TiGe3Te8 in P2, monoclinic; r²SCAN; E_f: -0.1 eV atom⁻¹
Ca2IrH5 in I4mm, tetragonal; r²SCAN; E_f: -0.7 eV atom⁻¹
HgZn3TeSe3 in Pm, monoclinic; PET-MAD-S 1.6 (machine-learned potential); E_f: -0.6 eV atom⁻¹
SrCaAg2P2 in P-3m1, trigonal; GGA-PBEsol; G_VRH: 40.29 GPa; E_VRH: 100.7 GPa; second-order elastic constant C11: 157.7 GPa; second-order elastic constant C12: 61.16 GPa; second-order elastic constant C13: 32.56 GPa; second-order elastic constant C33: 80.06 GPa
InAlS3 in R3c, rhombohedral; HLE17; CBM effective mass: 0.17 m_0
CsSbO2 in C2/c, on the lattice of RbSbO2; DD-PBE0; calculated E_g (direct): 4.105 eV
Rh4Bi4Se3S in R3; PET-OMat-S+D3(BJ) (machine-learned potential); aggregate shear-wave velocity V_S: 2.321 km/s; Debye temperature (elastic): 281.9 K
MgCdZn3S5 in R3m, rhombohedral, biaxial ε_∥ = +2%, (0001) plane; r²SCAN (remark: without LO-TO splitting); highest optical phonon frequency at Γ: 387 cm^-1